DFT results

reaction Mo((CH3)3CN)2* → Mo(CH3C(CH2)(CH3)N)((CH3)3CN)* + H* on Mo/N-terminated β-Mo2N(001) | optB88-vdW//rev-vdW-DF2 (remark: the same calculation in rev-vdW-DF2 missed its lab check; the program warned about an electronic state) | reaction barrier measured from the adsorbed reactant: 0.90 eV
N(CH3)2* → CH3NCH2* + H* on Mo(111) | optB88-vdW//rev-vdW-DF2 (remark: the same calculation in rev-vdW-DF2 missed its lab check) | reaction barrier measured from the adsorbed reactant: 0.68 eV
CH2N* → HCN* + H* on Ru(0001) | RPBE//rev-vdW-DF2 | reaction barrier measured from the adsorbed reactant: 0.99 eV
reaction Ir(EtCp)(cod)* → Ir(EtCp)* + cod* on Ir(211), cod: 1,5-cyclooctadiene | r2SCAN+rVV10//rev-vdW-DF2 (remark: the same calculation in rev-vdW-DF2 missed its lab check; the barrier may be far too high, as the path may not begin at the reactant's lowest pose; the saddle is mainly another motion than the bond's breaking) | reaction barrier measured from the adsorbed reactant: 4.14 eV | Ea,app (from the gas-phase reactant): -1.00 eV
SiBr4* → SiBr3* + Br* on the Si-terminated tetragonal MoSi2(112) surface | r2SCAN+rVV10//rev-vdW-DF2 (remark: the same calculation in rev-vdW-DF2 missed its lab check) | reaction barrier measured from the adsorbed reactant: 0.61 eV | Ea,app (from the gas-phase reactant): 0.06 eV
breakup of surface-bound Ti(CH3C(CH2)CH3)Cl3 into TiCl3 and CH3C(CH2)CH3 adsorbates on aluminum-terminated gamma-TiAl(110) | optB88-vdW//rev-vdW-DF2 (remark: the same calculation in rev-vdW-DF2 missed its lab check) | reaction barrier measured from the adsorbed reactant: 0.41 eV
the reaction cyclo[CH2CHCHCHCHCH]* → C6H6* + H* on Rh(211) | optB88-vdW//rev-vdW-DF2 (remark: the same calculation in rev-vdW-DF2 missed its lab check) | reaction barrier measured from the adsorbed reactant: 0.46 eV
TiF3* → TiF2* + F* on Si-terminated C54-TiSi2(111) (8.8 preadsorbed Si/nm²), 1.36 nm² cell | RPBE//rev-vdW-DF2 | reaction barrier measured from the adsorbed reactant: 0.58 eV | transition-state energy relative to the separately adsorbed products: 0.56 eV | ΔETS relative to the clean surface (gas-phase reference for both): 0.09 eV